According to DFT (r2SCAN), W3Pb (Pm-3n) (+0.5% biaxial strain in the (111) plane) has a volume of 17 Å^3/atom.
At the PBE0 level, BeZnHg₃Te₅ (No. 6) ((001) biaxial strain, ε = -3%) shows a computed E_g of 1.3 eV.
According to DFT (PBEsol), MnFeNi₂ (No. 47) (uniaxial strain ε = +1.5% along [001]) (remark: not the ground state) has a lattice parameter along the a axis of 2.453 angstrom, a b-axis length of 3.530 angstrom, a c lattice constant of 4.986 angstrom, a ρ of 8.777 g cm⁻³, a nearest-neighbor distance averaged over all atoms of 2.453 angstrom and a shortest Ni–neighbor distance in the first coordination shell of 2.453 angstrom.
At the PBEsol+DMFT level, IrNi₅ (No. 12) (uniaxial strain ε = -1.6% along [001]) shows a largest long-lived d-shell local moment in the paramagnetic state of 0.251 μ_B, a max. instantaneous d moment of 1.056 μ_B and an effective mass enhancement of 1.663.
At the r²SCAN+D3(BJ)+SOC level, PtN₂ (No. 205) shows a CBM effective mass of 0.44 m_0.
According to WC, Ag₂ZnSiS₂Se₂ (No. 5) (remark: doubtful: it includes the strain energy of another functional's geometry) has a formation energy per atom of -0.4 eV per atom.
According to r²SCAN+D3(BJ), SO₃ (No. 14) ([001]–[010] shear strain: +6.75%) has a reciprocal of the direction-averaged inverse hole effective mass of 3.701 m_0, a median optical transition energy of 11.61 eV, an energy relative to the unstrained structure of 1.927 meV per atom and a τ of 0.732 GPa.
At the rVV10 level, C₁₀H₈Br₂F₂Sb₂Pt (No. 2) shows a min. optical phonon freq. at Γ (imag. as negative) of 31.38 cm⁻¹.
According to DFT (PBEsol), HfZr₃S₆Se₂ (No. 166) (at the lattice parameters of TiZr₃S₆Se₂) has a C44 of 30.81 GPa, a ν_VRH of 0.256, a longitudinal wave velocity of the polycrystalline aggregate of 4.186 km/s, a v_t (polycrystal) of 2.397 km/s and an elastic Debye temperature θ_D of 281.8 K.
According to SG4, Hf₄Mo (No. 166) has a N(E) within ~0.2 eV of E_F of 0.874 states/eV per atom, an isotropic shear modulus μ (Hill approximation) of 51.03 GPa, a VRH Young's modulus of 135.2 GPa, a C11 of 199.0 GPa, a C12 of 90.12 GPa and a C13 of 84.83 GPa.
At the DFT (r2SCAN) level, SrAg₄Zn (No. 187) (biaxially strained by +3% in the (0001) plane, cell otherwise fixed) shows a nearest-neighbor distance averaged over all atoms of 2.883 angstrom, a shortest Zn–neighbor distance in the first coordination shell of 2.764 angstrom and a maximum first-shell Zn–neighbour separation r_max of 2.764 angstrom.
At the hybrid DFT (HSE06) level, KLi₂InF₆ (No. 148) shows a formation energy per atom of -2.9 eV per atom.